formula	space group	case	observed	theory	remark	result
Cd2Zn2S3Se	Amm2	-	-	GGA-PBEsol	doubtful	average electronic part of the relative permittivity 6.657; isotropic average of the lattice thermal conductivity tensor at 300 K 8.889 W/mK; average κL at 300 K (isotopically pure) 9.171 W/mK; directionally averaged long-wavelength refractive index 2.580
tetragonal Ca1 F2 S1 Sr1	I4mm	SL with (m, n) = (1, 1)	-	r²SCAN	-	average electronic part of the relative permittivity 3.508; directionally averaged long-wavelength refractive index 1.873; signed birefringence (nε − nω) -0.135
monoclinic As1 Cs3 Cu2 P1 Rb1	Pm	-	-	r²SCAN+D3(BJ)	doubtful	average electronic part of the relative permittivity 6.109; directionally averaged long-wavelength refractive index 2.472
orthorhombic In2 N3 Sc1	Imm2	-	-	GGA-PBEsol	doubtful	average electronic part of the relative permittivity 7.202; directionally averaged long-wavelength refractive index 2.684
monoclinic Na1 O2 Sb1	C2/c	-	-	GGA-PBEsol	doubtful	average electronic part of the relative permittivity 4.686; directionally averaged long-wavelength refractive index 2.165
rhombohedral Al2 C1 O1	R-3m	-	Al2 C1 O1 (hexagonal, P63mc): refractive index 2.11 (at 589 nm, in the basal plane)	GGA-PBEsol	doubtful	average electronic part of the relative permittivity 6.087; directionally averaged long-wavelength refractive index 2.467
tetragonal Cd2 Hg1 Mg1 Se4	I-42m	-	-	GGA-PBEsol	doubtful	average electronic part of the relative permittivity 7.933; directionally averaged long-wavelength refractive index 2.817
zinc-blende AlP	F-43m	shear strain of +1.5% between the [110] and [001] directions	unstrained AlP (F-43m): electronic permittivity 7.5 (300 K); unstrained AlP (zincblende, F-43m): refractive index 3 (300 K)	DFT-LDA	-	average electronic part of the relative permittivity 8.419; directionally averaged long-wavelength refractive index 2.902
tetragonal Al2 Hf1 N4 Zn1	I-42m	-	-	BLYP+U	-	average electronic part of the relative permittivity 5.457; directionally averaged long-wavelength refractive index 2.336; signed birefringence (nε − nω) 0.051
Ba3Y4O9	R3	-	-	r²SCAN	-	average electronic part of the relative permittivity 3.897; directionally averaged long-wavelength refractive index 1.974; signed birefringence (nε − nω) 0.015
monoclinic Cl4 La4 S1 Se3	Pm	-	-	r²SCAN+D3(BJ)	-	average electronic part of the relative permittivity 6.146; directionally averaged long-wavelength refractive index 2.479
monoclinic Ca3 Nb1 O8 V1	Cm	-	-	GGA-PBEsol	-	average electronic part of the relative permittivity 3.834; directionally averaged long-wavelength refractive index 1.958
monoclinic Al2 Li2 Se1 Te3	C2	-	-	GGA-PBEsol	-	average electronic part of the relative permittivity 6.087; directionally averaged long-wavelength refractive index 2.467
ZnV2O6	Amm2	at 8 GPa	-	PBEsol+U	-	average electronic part of the relative permittivity 4.000; directionally averaged long-wavelength refractive index 2.000
monoclinic C3 N6 Y2	C2/m	+2.4% biaxial strain parallel to (001), zero out-of-plane strain	-	N12	-	average electronic part of the relative permittivity 4.305; directionally averaged long-wavelength refractive index 2.075
monoclinic Ga1 S1 Sb3 Se3 Te2	Cm	-	-	r²SCAN+D3(BJ)	doubtful	average electronic part of the relative permittivity 15.92; directionally averaged long-wavelength refractive index 3.990
cubic ordered NaCl0.75Br0.25	Pm-3m	-	-	r²SCAN+D3(BJ)	-	average electronic part of the relative permittivity 2.513; directionally averaged long-wavelength refractive index 1.585; signed birefringence (nε − nω) 0.000
rhombohedral Al1 Bi1 Li1 O6 Sc1	R3	+3% [1-100] uniaxial strain, lateral dimensions fixed	-	SOGGA	doubtful	average electronic part of the relative permittivity 5.274; directionally averaged long-wavelength refractive index 2.297
monoclinic Cs4 Pt2 S2 Se1 Te1	Cm	at 4 gigapascals	-	r²SCAN+D3(BJ)-ATM	-	average electronic part of the relative permittivity 5.973; directionally averaged long-wavelength refractive index 2.444
spinel CdAl2O4	Fd-3m	-	-	GGA-PBEsol	-	average electronic part of the relative permittivity 3.769; directionally averaged long-wavelength refractive index 1.941; signed birefringence (nε − nω) 0.000
tetragonal Ga1 Ge1 Na1 S4	I-4	-	-	GGA-PBEsol	-	average electronic part of the relative permittivity 5.010; directionally averaged long-wavelength refractive index 2.238; signed birefringence (nε − nω) -0.026
cubic Al1 Ca2 O6 Ta1	Fm-3m	-	-	r²SCAN+D3(BJ)	-	average electronic part of the relative permittivity 4.026; directionally averaged long-wavelength refractive index 2.006; signed birefringence (nε − nω) 0.000
monoclinic Sc2 Se3	C2/m	-	-	r²SCAN+D3(BJ)	doubtful	average electronic part of the relative permittivity 8.641; directionally averaged long-wavelength refractive index 2.939
MgTe	P42/mnm	-	-	DFT-LDA	-	average electronic part of the relative permittivity 5.375; directionally averaged long-wavelength refractive index 2.318; signed birefringence (nε − nω) -0.002
monoclinic Pb5 Se6 Zn1	C2/m	-	-	GGA-PBEsol	doubtful	average electronic part of the relative permittivity 20.33; directionally averaged long-wavelength refractive index 4.509
monoclinic Lu2 Se3	P2_1/m	-	-	r²SCAN	doubtful	average electronic part of the relative permittivity 7.690; directionally averaged long-wavelength refractive index 2.773
PbHg4Se5	Imm2	-	-	GGA-PBEsol	doubtful	average electronic part of the relative permittivity 12.22; directionally averaged long-wavelength refractive index 3.495
NaLi2Nb3O6	Cm	-	-	BLYP	-	average electronic part of the relative permittivity 8.284; directionally averaged long-wavelength refractive index 2.878
triclinic Cd3 S1 Se2 Te1 Zn1	P1	-	-	GGA-PBEsol	doubtful	average electronic part of the relative permittivity 8.008; directionally averaged long-wavelength refractive index 2.830
orthorhombic O2 Sn1	Ibam	-	O2 Sn1 (P42/mnm): electronic permittivity 4.1 (approximate value), refractive index 2 (mean index)	r²SCAN+D3(BJ)-ATM	-	average electronic part of the relative permittivity 3.409; directionally averaged long-wavelength refractive index 1.846
K2ScSbTe3S	Pm	-	-	r²SCAN	-	average electronic part of the relative permittivity 8.318; directionally averaged long-wavelength refractive index 2.884
tetragonal Al2 Se5	I4/m	-	-	r²SCAN	-	average electronic part of the relative permittivity 8.177; directionally averaged long-wavelength refractive index 2.860